compound & space group & system & theory & remark & top optical phonon [cm-1] \\
\hline
NaAuBaTeSe & P2 & -1.6% uniaxial strain parallel to [010] & DFT-r2SCAN & without LO-TO splitting & 223 \\
LiBaScP$_{2}$ & I$\bar{4}$m2 & - & DFT-PBEsol & without LO-TO splitting & 432 \\